Simulation summary

- thermal ALD of ruthenium on Ru(0001) with Ru(PF3)5 as the precursor, followed by O2 and then NH3, doses: 10 Pa for 2 s then 100 Pa for 10 s then 100 Pa for 10 s, with 5 s purges: a mean-field microkinetic model on r²SCAN+rVV10//rev-vdW-DF2 (worse than guessing on published processes) (remark: this model missed its lab check; self-limited growth) net Ru GPC at 400 °C 2.3 atoms/nm²